1. ferroelectric orthorhombic HfO2, C-vacancy pair (CO–VO), charge +3, at a 3-fold site of O and a 4-fold site of O, C1 symmetry: r2SCAN C–O bond length at the defect 1.414 Å, total spin moment m_spin 1 μ_B
2. OH-terminated m-ZrO2(-111) (4.5 bridging OH nm⁻²), C atom (bonded to O, and to Zr of the surface) of intact adsorbed CO, coverage 0.75 per nm²: r2SCAN+rVV10 d(C–O) 1.12 Å, length of the C-Zr bond to the substrate 2.60 Å, Δz above the uppermost heavy atom of the adsorbate-free surface 0.9 Å
3. bare MgO(100), C atom (in C5HF6O2; bonded to O and 2 C; one of 2 alike) of reacted hexafluoroacetylacetone (enol) (split into C5HF6O2 (on Mg) and H (on O)), coverage 0.71 per nm²: r2SCAN+rVV10 (remark: other products may be lower) d(C–O) 1.24 Å, shortest C-C bond distance 1.41 Å, longest C-C bond distance 1.55 Å, Δz above the uppermost heavy atom of the adsorbate-free surface 2.5 Å
4. amorphous SiO2 bearing 2.1 trimethylsiloxy (OSiMe3) groups and 2.1 OH per nm², C atom (in C5H8O2; bonded to O and 2 C, and to C of the surface) of reacted acetylacetone (enol) (turned into C6H11O2 (with CH3 from the slab, on Si)), coverage 0.69 per nm²: r2SCAN+rVV10 (remark: one small patch, and a learned potential made the glass; the surface is metastable, as it has a lower form; other products may be lower) d(C–O) 1.46 Å, shortest C-C bond distance 1.51 Å, longest C-C bond distance 1.53 Å, bond length from adsorbate C to surface C 1.52 Å, Δz above the uppermost heavy atom of the adsorbate-free surface 0.6 Å